Calculated properties

| Compound | Symmetry | System | Theory | Remark | Result |
|---|---|---|---|---|---|
| an extra Cr atom in hydrogenated amorphous silicon carbonitride (SiCN:H) with 39% H | - | charge +2, mean over cells' lowest sites | DFT (r2SCAN) | the glass is a bond-switching model | QB(Cr) 1.26 e; spin moment of the whole cell (N↑ − N↓) 4 μB |
| SiH2F2 adsorbed on Si-terminated HfSi(210) (axes b < c < a) | - | - | detailed balance with unit sticking on r2SCAN+rVV10//rev-vdW-DF2 | the same calculation in rev-vdW-DF2 missed its lab check on binding energies; some starts fell apart, so it may be short-lived | log10 of the desorption rate constant in s⁻¹ at 200 °C 1.4; log10 of the desorption rate constant in s⁻¹ at 300 °C 4.1; log10 of the desorption rate constant in s⁻¹ at 400 °C 6.0 |
| gaseous SbHF2 | - | name: difluorohydridoantimony | binary-encounter-Bethe (BEB) theory on G0W0 levels//ωB97X-D3(BJ) | not checked against measurements | total electron ionization cross section at 12 eV 0.109 Å²; total electron ionization cross section at 15 eV 0.499 Å²; total electron ionization cross section at 20 eV 1.79 Å²; total electron ionization cross section at 30 eV 3.90 Å²; total electron ionization cross section at 50 eV 5.80 Å²; total electron ionization cross section at 70 eV 6.42 Å² |
| alpha-Al₂O₃ | R3̄c | iron interstitial, spin-polarized, total moment 1 μB at charge state -1 and 2 μB at charge state -2 | DD-r2SCAN | one charge is never the lowest (negative U); the spin is unsure; a lower electronic state was found; such values missed their lab check | vertical defect-to-conduction-band transition energy, initial charge -2 3.56 eV; vertical photoluminescence energy for hole capture at charge -2 6.59 eV |
| single H trapped at an O vacancy in amorphous In–Ge–O with an In:Ge cation ratio of 5:1 | - | q = +1, H–In = 1.91 and 1.96 Å, nearest O at 2.62 Å from H | DFT (r2SCAN) | a learned potential made the glass; this method's wavenumbers just missed their lab check | top harmonic frequency among the H vibrations 1422 1/cm; Bader charge of the hydrogen atom -0.49 e |
| Ru(dmbd)(CO)₃* → Ru(CO)₃* + dmbd* on Ru(0001) with 7.5 NH nm⁻² preadsorbed | - | 1.59 nm² cell, dmbd: 2,3-dimethylbutadiene | r2SCAN+rVV10//rev-vdW-DF2 | the same calculation in rev-vdW-DF2 missed its lab check on clean surfaces' barriers; a ligand is bound by another atom than usual; the layer has a lower arrangement that the search missed; a lower path may have been missed; only an estimate, as no saddle converged | activation energy from the adsorbed reactant 1.46 eV |
| tantalum nitride Ta₅N₆ | P6₃/mcm | interstitial scandium (Scᵢ) diffusion | optB86b-vdW on r2SCAN geometries | not checked against measurements; a lower path may be missing; may be a little too low, as the path may rely on the cell's periodic images | barrier to migration parallel to the (001) plane 4.64 eV; upper bound on the migration barrier for three-dimensional diffusion 6.97 eV; formation energy of the highest transition state for Sc migration, referenced to bulk Sc 3.00 eV |
| MgZnSe2 | P-4m2 | Mo on Zn's site, an ordered alloy | hybrid DFT (HSE06) | - | most positive thermodynamically stable charge state 2 e; lowest stable charge state q -1 e |